Q: What does PET-OMat-S+D3(BJ) (machine-learned potential) give for Cd4Se3Te (P3m1) (+1.5% uniaxial strain along [0001]) (remark: without LO-TO splitting)?
A: The highest zone-center phonon frequency is 192 cm⁻¹.

Q: What does optB88-vdW give for rhombohedral Cd2AsCl (No. 160) (remark: doubtful: the cell is unstable against strain in DFT)?
A: The elastic constant C11 is 55.41 GPa, the elastic constant C12 is 57.34 GPa, the elastic constant C13 is 20.98 GPa, the elastic constant C33 is 34.06 GPa and the elastic constant C44 is 4.57 GPa.

Q: What does SevenNet-0 (machine-learned potential) give for IrPt3Ni4Si8 (Pm)?
A: The shear modulus (Hill average) is 34.72 GPa, the Young's modulus (Hill average) is 96.31 GPa, the Poisson's ratio (Hill average) is 0.387, the longitudinal speed of sound in a polycrystal is 4.509 km/s, the transverse speed of sound in a polycrystal is 1.935 km/s and the elastic Debye temperature is 271.1 K.

Task: estimate the LDA result for trigonal HfSeTe (No. 156).
Answer: volume 25.5 Å³ per atom